Calculated properties

When the (Va(Se) + Nb(W)) complex in 2H-WSe₂ (space group P6₃/mmc) is calculated with DFT-r2SCAN, the lowest energy found at a separation of 4.14 Å relative to the nearest-neighbor pair (charge state -1) is 0.03 eV, the lowest energy found at a separation of 4.81 Å relative to the nearest-neighbor pair (charge state -1) is 0.09 eV and the lowest energy found at a separation of 5.28 Å relative to the nearest-neighbor pair (charge state -1) is 0.03 eV.
We ran DFT-r2SCAN on Si on In's site next to Si on In's site in CuAu-I ordered InGaAs2 (space group P-4m2) (an ordered alloy) and found that its lowest energy found at a separation of 5.87 Å relative to the nearest-neighbor pair (charge state +2) is -0.14 eV and its lowest energy found at a separation of 5.92 Å relative to the nearest-neighbor pair (charge state +2) is -0.10 eV.